Simulation summary

SiH3 adlayer on Si-terminated C54-TiSi2(111), 1.36 nm² cell
functional: r2SCAN+rVV10//rev-vdW-DF2
remark: not checked against measurements
mean formation energy per adsorbate (0.7 per nm², against SiH4(g) and H2(g)): -0.43 eV
mean formation energy per adsorbate (2.9 per nm², against SiH4(g) and H2(g)): -0.39 eV
mean formation energy per adsorbate (4.4 per nm², against SiH4(g) and H2(g)): -0.38 eV

self-adsorbed atomic Ir on Ir(111), 1.03 nm² cell
functional: optB88-vdW//rev-vdW-DF2
remark: not checked against measurements
mean formation energy per adsorbate (1.0 per nm², against Ir(s)): 1.73 eV
mean formation energy per adsorbate (15.5 per nm², against Ir(s)): -0.01 eV

atomic hydrogen adsorbed as a layer on Al-terminated θ-CuAl2(001), 1.46 nm² cell
functional: rev-vdW-DF2
remark: not checked against measurements; the surface itself rearranges
mean formation energy per adsorbate (13.7 per nm², against H2(g)): -0.08 eV
mean formation energy per adsorbate (16.4 per nm², against H2(g)): -0.07 eV
mean formation energy per adsorbate (24.0 per nm², against H2(g)): -0.03 eV

(CH3)3CN* on Mo(110), 1.12 nm² cell
functional: RPBE//rev-vdW-DF2
remark: not checked against measurements
mean formation energy per adsorbate (0.9 per nm², against CH4(g), NH3(g) and H2(g)): 2.51 eV
mean formation energy per adsorbate (1.8 per nm², against CH4(g), NH3(g) and H2(g)): 2.55 eV
mean formation energy per adsorbate (2.7 per nm², against CH4(g), NH3(g) and H2(g)): 2.73 eV
mean formation energy per adsorbate (3.6 per nm², against CH4(g), NH3(g) and H2(g)): 3.05 eV